formula, symmetry, case, method, remark, E_form [eV]
tetragonal Ag12AuIn2Sn, P4mm, "neutral missing silver atom (site 8 of 8), 32-atom cell, chemical potentials of the pure elements", PET-OMAD-S (machine-learned potential), -, 0.64
monoclinic Hf2MoS8Sn, C2/m, "neutral missing sulfur atom (next to 2 Hf and 1 Sn), 24-atom cell, chemical potentials of the pure elements", PET-OMat-S (machine-learned potential), -, 1.54
Ca3MgAg2, P4/mmm, "neutral Mg vacancy, 24-atom cell, from the pure elements", PET-OMAD-S (machine-learned potential), -, 0.68
La2Cu3Si, P63/mmc, "neutral Si vacancy, 36-atom cell, from the pure elements", SOGGA, doubtful: it includes the strain energy of another functional's geometry, 3.16